r2SCAN+rVV10 run on non-crystalline SiO2 bearing 4.1 fluorine atoms per nm², etch step (*O)2SiF2 + HF(g) + NH3(g) → (*O)SiF3 + *OH + NH3(g) (HF breaking the Si-O back bond, with NH3 as the proton's relay; once the site has reacted with 1 HF), Si center, neighbors before reaction F (1.56 Å), F (1.57 Å), O (1.60 Å) and O (1.60 Å), scission of the 1.60 Å bond, 1.45 nm² cell (remark: one patch of a glass that a learned potential made; one site of one small amorphous model; the surface is metastable, as it has a lower form) finished: Si–F distance of the newly created bond at the product geometry = 1.56 Å, O–H distance of the newly created bond at the product geometry = 0.97 Å
r2SCAN+rVV10 run on amorphous Si2N2O with 1.7 NH2, 3.4 OH and 3.4 NH per nm², etch step (*NH)2(*O)Si(OH) + HF(g) + NH3(g) → (*NH)2SiF(OH) + *OH + NH3(g) (HF breaking the Si-O back bond, with NH3 as the proton's relay), at the Si that starts bonded to O at 1.62, O at 1.66, N at 1.70 and N at 1.73 Å, whose 1.66 Å bond breaks, 1.18 nm² cell (remark: its edge-sharing tetrahedra may be unusually reactive; one patch of a glass that a learned potential made; one site of one small amorphous model; the surface is metastable, as it has a lower form) finished: Si–F distance of the newly created bond at the product geometry = 1.59 Å, O–H distance of the newly created bond at the product geometry = 0.99 Å
r2SCAN+rVV10 run on amorphous Si3N4 with 4.3 NH2 and 4.3 NH per nm², etch step (*N)2(*NH)Si(NH2) + HF(g) + NH3(g) → (*N)(*NH)SiF(NH2) + *NH + NH3(g) (HF breaking the Si-N back bond (to *N), with NH3 as the proton's relay), at the Si that starts bonded to N at 1.71, N at 1.71, N at 1.81 and N at 1.85 Å, whose 1.81 Å bond breaks, 1.16 nm² cell (remark: its edge-sharing tetrahedra may be unusually reactive; one patch of a glass that a learned potential made; one site of one small amorphous model; the surface is metastable, as it has a lower form) finished: Si–F distance of the newly created bond at the product geometry = 1.65 Å, N–H distance of the newly created bond at the product geometry = 1.02 Å